First-principles data

crystal & space group & theory & remark & highest Γ-point phonon frequency [cm^-1] \\
\hline
S1 Sb1 Sc2 & R-3m & MACE-MPA-0 (machine-learned potential) & without LO-TO splitting & 255 \\